Calculated properties

We ran DFT-HSE06 on W3MoC4 (Cmm2) and found that its calculated bandgap is 0.00 eV.